DFT results

- a-InGaZnO (In:Ga:Zn = 1:4:1), O atom (bonded to 3 Ga at 1.81 to 1.91 Å), pristine, quenched model 8: r2SCAN with semicore states (remark: such values missed their lab check; a learned potential made the glass) nuclear quadrupole coupling constant C_Q of ¹⁷O 5.19 MHz
- alpha-Al2O3 [R-3c], Ca on Al's site next to Ge on Al's site, charge +2, spin 1, about C1 symmetry, nucleus: O with 3 Al at 1.86 to 1.93 Å and 1 Ca at 2.14 Å, 2.14 Å from the atom with the most spin: r2SCAN on HSE06 geometries (remark: in a test radical the isotropic part was over 25% off the all-electron value) isotropic hyperfine parameter a for ¹⁷O -39.1 MHz, A_dip(¹⁷O) (A∥ = A_iso + 2A_dip) -31.4 MHz